DFT results

zircon-type O4SiZr, Al-on-Si substitution (Al_Si) / DD-RSH-CAM (remark: the carriers may be the host's own; a charge may not be stable; this method missed its lab check) / transition level above valence band (+1/0) 1.40 eV / transition level below conduction band (+1/0) 6.60 eV